DFT results

## YScAlN3 (C2/m)
GGA-PBE results
CBM effective mass: 0.29 m_e

## HfTiVN3 (Imm2)
PET-OMat-S (machine-learned potential) results
remark: without LO-TO splitting
highest optical phonon frequency at Γ: 602 cm-1

## Na₂Ga₃ (I4/mmm)
PET-MAD-S 1.6 (machine-learned potential) results
E_form: -0.17 eV/atom

## lithium metaaluminate (LiAlO₂) (P3m1), Pb substitutional on Al, site fraction 1/9
r²SCAN0 results
calculated max. energy gap near EF: 4.759 eV
calculated HOMO-LUMO energy gap ΔEHL: 0.000 eV
total magnetic moment per cell: 1 μ_B
largest single-site spin moment (m_max): 0.217 μ_B

## NaSbSe₂ (C2/m)
GGA-PBEsol results
max. Γ phonon freq. (computed cell): 191.1 cm-1

## layered hexagonal aluminium nitride
GGA-PBEsol results
calculated band gap Eg: 3.42 eV
measured: AlN (wurtzite, P63mc): band gap 6.2 eV (300 K, direct)

## lanthanum orthoniobate (LaNbO₄) (I4₁/a), (001) face, 8.8-Å-thick slab
PBE0@PBE results
valence band maximum below the vacuum level: 8.49 eV

## HfSiC₂ (Cm), Sc substitutional on Hf (site 4 of 5), with 10% scandium
GGA-PBE results
calculated max. energy gap near EF: 0.764 eV
calculated HOMO-LUMO energy gap ΔEHL: 0.000 eV